Computed values

Within r2SCAN meta-GGA, La3Si2O8Cl (space group C2/c) is found to have an isochoric specific heat capacity (298 K) of 0.406 J/(g K).
Within r²SCAN+U, Br1 Co2 H3 O3 (space group C2/m) is found to have an isochoric specific heat capacity (298 K) of 0.590 J/(g K).
Ga1 Se2 (space group P1) was studied in r²SCAN+rVV10, where its isochoric specific heat capacity (298 K) equals 0.311 J/(g K).
NiTeO4 (space group P21/c) was studied in r²SCAN+U, where its isochoric specific heat capacity (298 K) equals 0.437 J/(g K).
In2 S2 Se2 Zn1 (space group P1) was studied in r²SCAN+rVV10, where its isochoric specific heat capacity (298 K) equals 0.315 J/(g K).
F1 K1 O4 S1 Sn1 (space group P-1) was studied in r2SCAN meta-GGA, where its isochoric specific heat capacity (298 K) equals 0.541 J/(g K).
AcHS (space group P63/mmc) was studied in r2SCAN meta-GGA, where its isochoric specific heat capacity (298 K) equals 0.207 J/(g K).
Ag2 Ba1 S2 Se2 Si1 (space group C2) was studied in r²SCAN+rVV10, where its isochoric specific heat capacity (298 K) equals 0.305 J/(g K).
ZnAlPSe (space group R3m) was studied in r2SCAN meta-GGA, where its isochoric specific heat capacity (298 K) equals 0.436 J/(g K).
Within r²SCAN+rVV10, Hg1 Se2 Zn1 (space group I-42d) is found to have an isochoric specific heat capacity (298 K) of 0.226 J/(g K).
Within r²SCAN+rVV10, defect chalcopyrite ZnGa2Te4 (space group I-4) is found to have an isochoric specific heat capacity (298 K) of 0.235 J/(g K).
AgBiP2S6 (space group P-1) was studied in r²SCAN+rVV10, where its isochoric specific heat capacity (298 K) equals 0.378 J/(g K).
Within r²SCAN+U, Ba3 Mo2 O8 (space group C2) is found to have an isochoric specific heat capacity (298 K) of 0.363 J/(g K).
Cs1 O8 Pr1 S2 (space group Pnna) was studied in r2SCAN meta-GGA, where its isochoric specific heat capacity (298 K) equals 0.430 J/(g K).
Au2 Ba1 O8 Sr4 (space group I4/mmm) was studied in r2SCAN meta-GGA, where its isochoric specific heat capacity (298 K) equals 0.315 J/(g K).
Mo1 S2 Se2 W1 (space group P3m1) was studied in r²SCAN+rVV10, where its isochoric specific heat capacity (298 K) equals 0.263 J/(g K).